First-principles data

r²SCAN + SOC run on IrAsSe (Pca2₁, #29), electrons finished: Seebeck coefficient S at T = 900 K and doping concentration 1e+18 cm⁻³ = -625 μV K⁻¹, Seebeck coefficient S at T = 900 K and doping concentration 1e+19 cm⁻³ = -430 μV K⁻¹, Seebeck coefficient S at T = 900 K and doping concentration 1e+20 cm⁻³ = -247 μV K⁻¹, Seebeck coefficient S at T = 900 K and doping concentration 1e+21 cm⁻³ = -140 μV K⁻¹
DFT (r2SCAN) run on Mg3B7O13Br (F-43c) (remark: without LO-TO splitting) finished: highest optical phonon frequency at Γ = 1267 cm^-1
HSE06 + SOC run on GaLiCl₄ (P2₁/c, #14), holes (remark: The holes are so heavy that they may hop rather than move in bands, which the calculation assumes) finished: Seebeck coefficient S at T = 600 K and doping concentration 1e+18 cm⁻³ = 797 μV K⁻¹, Seebeck coefficient S at T = 600 K and doping concentration 1e+19 cm⁻³ = 598 μV K⁻¹, Seebeck coefficient S at T = 600 K and doping concentration 1e+20 cm⁻³ = 401 μV K⁻¹, Seebeck coefficient S at T = 600 K and doping concentration 1e+21 cm⁻³ = 208 μV K⁻¹
DFT (r2SCAN) run on Na2O (Fm-3m) finished: first-neighbor distance r(Na–O) = 2.38 Å